Computed values

wurtzite AlP (P63mc) | r2SCAN+rVV10 | net magnetic moment μ 0.00 μB per atom